First-principles data

freestanding Hf0.5Zr0.5O2 membrane with (001) faces and 6 cation layers, derived from the tetragonal P42/nmc polymorph, indexed on a 3.6 × 3.6 × 5.2 Å cell, Hf and Zr in alternate planes, with 4 H2O taken up on each face per 26 Å² cell / r²SCAN on r²SCAN+rVV10 geometries (remark: the same calculation in r2SCAN+rVV10 missed its lab check; it may have no barrier to the lower form; only metastable) / surface energy (mean of both faces, relative to the crystal and free H2O at 0 K): -0.78 J/m2
Pd at the Σ7 (321)[-111] symmetric tilt grain boundary in bcc Mo, one solute atom per 0.93 nm² / r²SCAN (remark: only its sign was checked against measurements) / Rice-Wang change in the work of separation per solute atom (negative if embrittling) (solute at its most stable site on either fracture surface): -0.61 eV / change in the work of separation per area (solute at its most stable site on either fracture surface): -0.11 J/m²
TaI5/Al3Ta(110) (Al-terminated, Al precoverage 17.2 nm⁻²), 1.4 nm² cell / optB88-vdW//rev-vdW-DF2 (remark: the same calculation in rev-vdW-DF2 missed its lab check on clean surfaces; the surface itself rearranges) / adsorption energy (negative if bound): -2.34 eV
(0001)-oriented wurtzite Ga0.67Sc0.33N between short-circuited aluminum-terminated NiAl(001) electrodes, 8 cation planes thick, ordered alloy with zigzag chains of the rarer cation, CsCl-type NiAl strained to fit the film, abrupt single-domain model / LDA on r²SCAN+rVV10 geometries (remark: the same calculation in HSE06 missed its lab check) / electron barrier (interface that the polarization points away from): 0.68 eV / electron barrier (interface that the polarization points toward): 1.61 eV / hole barrier (interface that the polarization points away from): 2.42 eV / hole barrier (interface that the polarization points toward): 1.49 eV